First-principles data

crystal; space group; system; method; density of states within about 0.2 eV of the Fermi energy [states/eV per atom]
magnesium tin phosphide MgSnP; -; (10-11) surface slab, slab thickness of about 8 Å, indexed in the ordered cell, Sn atoms nearest the surface replaced with Si; SCAN+rVV10; 0.468
barium silver fluoride BaAgF6; C2/m; (0 1 0)-oriented surface, 7.7 Å thin film; DFT (LDA); 0.495